First-principles data

With BLYP, we obtain for Fe2Au4Pd3 (C2/m) a theoretical VBM–CBM gap of 0.00 eV.
Calculations on BaMgBi2O5 (Immm, no. 71) with hybrid DFT (HSE06) yield a theoretical VBM–CBM gap of 2.55 eV.
With HSE06+D3, we obtain for RhPCl2 (P3m1, no. 156) a theoretical VBM–CBM gap of 3.03 eV.
Calculations on a (100) slab of Hf2CrSi2 (P4/mbm, no. 127) (9.6 Å thick) with PBEsol+DMFT yield a theoretical VBM–CBM gap of 0.00 eV.